{"formula": "Mo3Si", "sg": "No. 223", "case": "Cr3Si-type, uniaxial tension along [100], other stress components relaxed", "xc": "r2SCAN meta-GGA", "remark": "past the first instability in r2SCAN", "lateral strain in the [010] direction at 35% elongation [%]": -5.5, "lateral strain in the [010] direction at 37.5% elongation [%]": -5.7}
{"formula": "Ru", "sg": "No. 194", "case": "ordered alloy with Sc substituting for 1 of 16 Ru atoms, electrically neutral P-6m2 cell of Ru15Sc, tensile test along [0001], fully relaxed apart from the imposed strain", "xc": "r2SCAN meta-GGA", "remark": "run without spin, though a magnetic state lies lower at the highest stress", "lateral strain in the [2-1-10] direction at 1% elongation [%]": -0.2, "lateral strain in the [2-1-10] direction at 2.5% elongation [%]": -0.6, "lateral strain in the [2-1-10] direction at 5% elongation [%]": -1.1, "lateral strain in the [2-1-10] direction at 7.5% elongation [%]": -1.5, "lateral strain in the [2-1-10] direction at 10% elongation [%]": -1.9, "lateral strain in the [2-1-10] direction at 12.5% elongation [%]": -2.4}
{"formula": "W", "sg": "No. 229", "case": "ordered alloy with Pd substituting for 1 of 16 W atoms, uncharged W15Pd ordered cell, symmetry Pm-3m, pulled along [100] under uniaxial stress", "xc": "r2SCAN meta-GGA", "lateral strain in the [010] direction at 1% elongation [%]": -0.3, "lateral strain in the [010] direction at 2.5% elongation [%]": -0.8, "lateral strain in the [010] direction at 5% elongation [%]": -1.5, "lateral strain in the [010] direction at 7.5% elongation [%]": -2.3, "lateral strain in the [010] direction at 10% elongation [%]": -3.1, "lateral strain in the [010] direction at 12.5% elongation [%]": -4.0}